First-principles data

[DFT-r2SCAN] Ca3AsBr3 in Pm-3m: calculated Eg = 2.01 eV
[DFT-PBEsol] monoclinic Hf2 N2 Ti1 V1 in No. 6: formation enthalpy = -1.24 eV per atom
[r²SCAN+D3(BJ)] monoclinic S4 Si1 Te1 in No. 10 (remark: without LO-TO splitting): highest optical phonon frequency at Γ = 436 cm-1
[DFT-PBEsol] In2AlP2As in Cm (remark: without LO-TO splitting): highest optical phonon frequency at Γ = 402 cm-1
[DFT-r2SCAN] tetragonal Hf1 In1 Se1 in No. 129: electrical resistivity at 300 K = 21.9 μΩ·cm
[PET-OMat-S (machine-learned potential)] tetragonal Nb4 Ta3 in No. 139: elastic constant C44 = 5.88 GPa, polycrystalline Poisson's ratio ν (Hill average) = 0.461, longitudinal acoustic velocity (polycrystalline average) = 4.049 km s⁻¹, transverse elastic wave velocity in the polycrystal = 1.095 km s⁻¹, Debye temperature ΘD from the average sound velocity = 141.2 K
[DFT-r2SCAN] tetragonal In1 Ru3 Sc4 in No. 123: mean atomic volume = 17.6 Å^3/atom
[DFT-HSE06] YSc2Ga2N5 in I4/mmm (remark: doubtful): effective mass of electrons = 0.34 m0
[rVV10] monoclinic Nb1 S8 W3 in No. 12: formation enthalpy = -0.75 eV per atom
[SevenNet-l3i5 (machine-learned potential)] monoclinic Bi1 Co2 K3 O6 in No. 12 (remark: not the ground state): Debye temperature ΘD from the average sound velocity = 371.6 K
[DFT-r2SCAN] monoclinic ordered ZnS₀.₆Te₀.₄ in No. 5: static dielectric constant ε0 = 9.8
[mBEEF] trigonal Cs1 Ge1 I1 O6 in No. 149: effective mass of electrons = 0.63 m0
[DFT-r2SCAN] ZnCdP4 in Pc: lattice parameter a = 5.112 angstrom, cell length b = 5.263 angstrom, cell parameter along the c axis = 9.563 angstrom, density ρ = 3.896 g cm⁻³, average nearest-neighbor distance ⟨dNN⟩ = 2.266 angstrom, lattice parameter β (conventional cell) = 91.30 °
[MACE-MPA-0 (machine-learned potential)] tetragonal C1 In4 N2 O1 in No. 121: formation enthalpy = -0.11 eV per atom
[SevenNet-l3i5 (machine-learned potential)] rhombohedral Mg2 Se4 Te1 Zn3 in No. 160, -3.6% strain applied along the [11̄00] axis (remark: without LO-TO splitting): highest optical phonon frequency at Γ = 301 cm-1
[LAK] MgSn2S2Se in Immm (remark: doubtful): direction-averaged hole mass mh (harmonic mean) = 0.231 m0